{"formula": "pristine (001) facet of monoclinic-phase ZrO2", "case": "ordered monolayer of the carboxylic acid C19H38O2 (R-COOH → RCOO* + H*, R = octadecyl, H* on a surface anion), 2.48 molecules/nm², 2 per cell", "xc": "optB88-vdW on rev-vdW-DF2 geometries", "remark": "not checked against measurements; the surface may rebuild to a lower form; includes a rearrangement of the surface", "reaction energy per molecule (from the uncoated surface and the gas, negative if favourable) [eV]": -4.39}